First-principles data

monoclinic zirconia, La_Zr–N_O complex, charge +3, spin 1/2, on the O site with 3 Zr at a mean 2.09 Å, about C1 symmetry, nucleus: Zr with 7 O at 2.02 to 2.30 Å and 1 N at 2.58 Å, 2.58 Å from the atom with the most spin; PBEsol on HSE06 geometries (remark: the sign means little, as η is near 1); ⁹¹Zr nuclear quadrupole coupling constant (NQCC) -36.2 MHz
ordered Hf0.5Zr0.5O2 (space group Pc), F_O–Y_Hf complex, polar orthorhombic phase, Hf and Zr in alternate (001) planes, charge +1, spin 1/2, on the O site with 2 Hf and 1 Zr at a mean 2.11 Å, about C1 symmetry, nucleus: Zr with 7 O at 2.09 to 2.26 Å, 2.12 Å from the atom with the most spin; HSE06 (remark: a lower, rearranged state exists; the sign means little, as η is near 1); ⁹¹Zr nuclear quadrupole coupling constant (NQCC) -15.0 MHz; asymmetry parameter of the electric-field-gradient (EFG) tensor 0.91